We ran DFT (r2SCAN) on an O atom (bonded to 3 In and 1 Zn; 2.71 Å from the defect) at interstitial H (charge +1; as a hydroxyl; nearest metals Zn at 2.4 Å, Zn at 2.5 Å, Zn at 2.5 Å, In at 2.8 Å and Zn at 2.9 Å) in amorphous InZnO_x (In/Zn = 2/1) (remark: not checked against measurements; a learned potential made the glass; without the cell's charged background, about 0.2 eV higher per unit of positive charge; with the core hole its sign may differ) and found that its initial-state O 1s core-level binding energy shift relative to the O average in the defect-free film is 0.29 eV and its O 1s BE shift (initial state only, same atom, defective minus pristine) is 0.07 eV.
When an O atom (bonded to 2 In and 1 Ga; 3.73 Å from the defect) at an O vacancy (charge 0; the missing O was bonded to 3 In; nearest metals In at 1.8 Å, In at 2.0 Å, In at 2.5 Å, Zn at 3.4 Å and Ga at 3.5 Å) in amorphous In-Ga-Zn oxide (In:Ga:Zn = 2:3:1) is calculated with DFT (r2SCAN) (remark: not checked against measurements; a learned potential made the glass; with the core hole its sign may differ), the initial-state O 1s core-level binding energy shift relative to the O average in the defect-free film is -0.33 eV and the O 1s BE shift (initial state only, same atom, defective minus pristine) is -0.05 eV.
We ran DFT (r2SCAN) on an O atom (bonded to 2 In and 2 Zn; 3.16 Å from the defect) at interstitial H (charge -1; as H on metal; nearest metals Zn at 1.6 Å, In at 1.9 Å, In at 3.1 Å, In at 3.3 Å and Zn at 3.5 Å) in amorphous In-Ga-Zn oxide (In:Ga:Zn = 2:1:3) (remark: not checked against measurements; a learned potential made the glass; usually not the lowest form at this charge; without the cell's charged background, about 0.2 eV higher per unit of positive charge; with the core hole its sign may differ) and found that its initial-state O 1s core-level binding energy shift relative to the O average in the defect-free film is 0.05 eV and its O 1s BE shift (initial state only, same atom, defective minus pristine) is 0.05 eV.
We ran DFT (r2SCAN) on an O atom (bonded to 2 Ga and 1 Zn; 2.81 Å from the defect) at interstitial H (charge -1; as H on metal; nearest metals Zn at 1.6 Å, Zn at 1.8 Å, Ga at 3.1 Å, Ga at 3.2 Å and Zn at 3.3 Å) in amorphous GaZnO_x (Ga/Zn = 1/1) (remark: not checked against measurements; a learned potential made the glass; usually not the lowest form at this charge; without the cell's charged background, about 0.2 eV higher per unit of positive charge; with the core hole its sign may differ) and found that its initial-state O 1s core-level binding energy shift relative to the O average in the defect-free film is -0.17 eV and its O 1s BE shift (initial state only, same atom, defective minus pristine) is -0.24 eV.
When an O atom (bonded to 2 In and 2 Zn; 3.66 Å from the defect) at an O vacancy (charge +2; the missing O was bonded to 2 In and 2 Zn; nearest metals Zn at 1.9 Å, In at 1.9 Å, Zn at 2.0 Å, In at 2.5 Å and Zn at 3.0 Å) in amorphous In-Zn oxide (In:Zn = 1:2) is calculated with DFT (r2SCAN) (remark: not checked against measurements; a learned potential made the glass; without the cell's charged background, about 0.2 eV higher per unit of positive charge; with the core hole its sign may differ), the initial-state O 1s core-level binding energy shift relative to the O average in the defect-free film is 0.71 eV and the O 1s BE shift (initial state only, same atom, defective minus pristine) is 0.32 eV.
When an O atom (bonded to 4 In; 3.54 Å from the defect) at an O vacancy (charge 0; the missing O was bonded to 4 In; nearest metals In at 1.8 Å, In at 2.1 Å, In at 2.4 Å, In at 2.6 Å and In at 3.8 Å) in amorphous In-Ga-Zn oxide (In:Ga:Zn = 3:1:1) is calculated with DFT (r2SCAN) (remark: not checked against measurements; a learned potential made the glass; with the core hole its sign may differ), the initial-state O 1s core-level binding energy shift relative to the O average in the defect-free film is 0.39 eV and the O 1s BE shift (initial state only, same atom, defective minus pristine) is -0.03 eV.
When an O atom (neighbours Zn at 1.82 Å (which has 3 O), Zn at 1.98 Å (4 O), Zn at 2.03 Å (4 O), Zn at 2.03 Å (4 O); 3.03 Å from the defect) at an O vacancy (charge +2; the missing O was bonded to 5 Zn; nearest metals Zn at 2.3 Å, Zn at 2.3 Å, Zn at 2.4 Å, Zn at 2.6 Å and Zn at 2.7 Å) in amorphous GaZnO_x (Ga/Zn = 1/5) is calculated with DFT (r2SCAN) (remark: not checked against measurements; a learned potential made the glass; includes a lasting rearrangement of the glass; without the cell's charged background, about 0.2 eV higher per unit of positive charge; with the core hole its sign may differ), the initial-state O 1s core-level binding energy shift relative to the O average in the defect-free film is 0.75 eV and the O 1s BE shift (initial state only, same atom, defective minus pristine) is 0.58 eV.
When an O atom (bonded to 1 Ga and 2 Zn; 2.62 Å from the defect) at an O vacancy holding two H (charge 0; as two H on metals; the missing O was bonded to 1 Ga and 3 Zn; nearest metals Ga at 1.7 Å, Zn at 2.2 Å, Zn at 2.4 Å, Zn at 2.5 Å and Zn at 3.3 Å) in amorphous GaZnO_x (Ga/Zn = 1/2) is calculated with DFT (r2SCAN) (remark: not checked against measurements; a learned potential made the glass; includes a lasting rearrangement of the glass; with the core hole its sign may differ), the initial-state O 1s core-level binding energy shift relative to the O average in the defect-free film is -0.28 eV and the O 1s BE shift (initial state only, same atom, defective minus pristine) is 0.14 eV.
We ran DFT (r2SCAN) on an O atom (bonded to 3 Ga; 3.33 Å from the defect) at an O vacancy (charge +2; the missing O was bonded to 3 Ga; nearest metals Ga at 1.9 Å, Ga at 2.1 Å, Ga at 2.4 Å, Ga at 3.5 Å and Ga at 3.5 Å) in amorphous Ga2O3 (remark: not checked against measurements; a learned potential made the glass; without the cell's charged background, about 0.2 eV higher per unit of positive charge; with the core hole its sign may differ) and found that its initial-state O 1s core-level binding energy shift relative to the O average in the defect-free film is 0.91 eV and its O 1s BE shift (initial state only, same atom, defective minus pristine) is 0.18 eV.
We ran DFT (r2SCAN) on an O atom (bonded to 3 In and 1 Zn; 3.58 Å from the defect) at an O vacancy (charge +2; the missing O was bonded to 3 In; nearest metals In at 1.9 Å, In at 2.1 Å, In at 3.0 Å, In at 3.6 Å and In at 3.7 Å) in amorphous In-Zn oxide (In:Zn = 5:1) (remark: not checked against measurements; a learned potential made the glass; includes a lasting rearrangement of the glass; without the cell's charged background, about 0.2 eV higher per unit of positive charge; with the core hole its sign may differ) and found that its initial-state O 1s core-level binding energy shift relative to the O average in the defect-free film is 0.34 eV and its O 1s BE shift (initial state only, same atom, defective minus pristine) is -0.01 eV.
We ran DFT (r2SCAN) on an O atom (bonded to 2 In and 1 Zn; 3.13 Å from the defect) at an O vacancy with one H 4.2 Å away (charge -1; as H on metal; the missing O was bonded to 2 In and 1 Zn; the metals nearest to the vacant site are In at 1.6 Å, In at 1.8 Å, Zn at 2.2 Å, Zn at 2.6 Å and In at 3.4 Å) in InGaZnO4 in a low-density amorphous state at 5.24 g/cm³ (remark: not checked against measurements; a learned potential made the glass; metals trap two of the electrons, and in HSE06 such forms are almost never as stable as charge +1; without the cell's charged background, about 0.2 eV higher per unit of positive charge; with the core hole its sign may differ) and found that its initial-state O 1s core-level binding energy shift relative to the O average in the defect-free film is -0.30 eV and its O 1s BE shift (initial state only, same atom, defective minus pristine) is 0.20 eV.
When an O atom (bonded to 1 In and 3 Ga; to 1 In and 2 Ga without the defect; 3.54 Å from the defect) at an O vacancy holding two H (charge +2; as one H on metal and a hydroxyl; the missing O was bonded to 1 Ga and 3 Zn; nearest metals Zn at 1.8 Å, Zn at 1.9 Å, Ga at 2.2 Å, Zn at 2.9 Å and Ga at 3.3 Å) in amorphous 1:3:2 indium-gallium-zinc oxide is calculated with DFT (r2SCAN) (remark: not checked against measurements; a learned potential made the glass; without the cell's charged background, about 0.2 eV higher per unit of positive charge; with the core hole its sign may differ), the initial-state O 1s core-level binding energy shift relative to the O average in the defect-free film is 0.48 eV and the O 1s BE shift (initial state only, same atom, defective minus pristine) is 0.47 eV.
We ran DFT (r2SCAN) on an O atom (bonded to 2 In and 1 Zn; 3.46 Å from the defect) at interstitial H (charge -1; as a hydroxyl; nearest metals In at 2.5 Å, Zn at 2.5 Å, Zn at 2.6 Å, Zn at 2.6 Å and Zn at 2.7 Å) in amorphous InZnO_x (In/Zn = 1/3) (remark: not checked against measurements; a learned potential made the glass; it may ionize in a larger cell; metals trap two of the electrons, and in HSE06 such forms are almost never as stable as charge +1; includes a lasting rearrangement of the glass; without the cell's charged background, about 0.2 eV higher per unit of positive charge; with the core hole its sign may differ) and found that its initial-state O 1s core-level binding energy shift relative to the O average in the defect-free film is -0.43 eV and its O 1s BE shift (initial state only, same atom, defective minus pristine) is -0.16 eV.
When an O atom (bonded to 2 In and 1 Ga; 2.73 Å from the defect) at an O vacancy (charge +2; the missing O was bonded to 3 In; nearest metals In at 2.5 Å, In at 2.6 Å, In at 2.9 Å, Ga at 3.1 Å and In at 3.2 Å) in amorphous InGaO_x (In/Ga = 3/1) is calculated with DFT (r2SCAN) (remark: not checked against measurements; a learned potential made the glass; includes a lasting rearrangement of the glass; without the cell's charged background, about 0.2 eV higher per unit of positive charge; with the core hole its sign may differ), the initial-state O 1s core-level binding energy shift relative to the O average in the defect-free film is -0.04 eV and the O 1s BE shift (initial state only, same atom, defective minus pristine) is 0.26 eV.
We ran DFT (r2SCAN) on an O atom (bonded to 4 In; 3.09 Å from the defect) at an O vacancy holding one H (charge +1; as H on metal; the missing O was bonded to 3 In; nearest metals In at 2.1 Å, In at 2.3 Å, In at 2.5 Å, Zn at 3.4 Å and In at 3.5 Å) in amorphous In-Ga-Zn oxide (In:Ga:Zn = 5:1:6) (remark: not checked against measurements; a learned potential made the glass; without the cell's charged background, about 0.2 eV higher per unit of positive charge; with the core hole its sign may differ) and found that its initial-state O 1s core-level binding energy shift relative to the O average in the defect-free film is -0.04 eV and its O 1s BE shift (initial state only, same atom, defective minus pristine) is 0.09 eV.
We ran DFT (r2SCAN) on an O atom (bonded to 2 In and 1 Zn; 3.25 Å from the defect) at interstitial H (charge -1; as a hydroxyl; nearest metals Ga at 2.4 Å, In at 2.8 Å, Zn at 2.9 Å, Zn at 3.0 Å and Ga at 3.6 Å) in amorphous 3:2:1 indium-gallium-zinc oxide (remark: not checked against measurements; a learned potential made the glass; it may ionize in a larger cell; metals trap two of the electrons, and in HSE06 such forms are almost never as stable as charge +1; includes a lasting rearrangement of the glass; without the cell's charged background, about 0.2 eV higher per unit of positive charge; with the core hole its sign may differ) and found that its initial-state O 1s core-level binding energy shift relative to the O average in the defect-free film is -0.10 eV and its O 1s BE shift (initial state only, same atom, defective minus pristine) is 0.10 eV.